Calculated properties

With transition-state theory on rev-vdW-DF2//r²SCAN+rVV10 (no better than guessing on published processes), we obtain for the initial uptake of Mo(CO)6 with no inhibitor on bare W(110) versus amorphous Si3N4 with 4.3 NH2 and 4.3 NH per nm² (precursor at 10 Pa) (remark: this method missed its lab check on sticking probabilities; first steps on ideal surfaces, not a film's selectivity; one patch of a glass that a learned potential made; the slab has a lower form; this approach missed its lab check on selectivity; uptake on W(110) may be too high) a log10 of the uptake rate ratio of W(110) to Si₃N₄ at 150 °C of 13.2, a log10 of the uptake rate ratio of W(110) to Si₃N₄ at 250 °C of 11.5 and a log10 of the uptake rate ratio of W(110) to Si₃N₄ at 350 °C of 10.3.